Computed values

When Bi_Te in Ca₃CTe in Pm-3m (1 out of 7) is calculated with optB88-vdW (remark: doubtful: it includes the strain energy of another functional's geometry), the substitutional energy is 0.65 eV.
When Ga_Sn in alpha-PbO2-type tin(IV) oxide in Pbcn (1 out of 8) is calculated with DFT (PBE), the substitutional energy is 1.66 eV.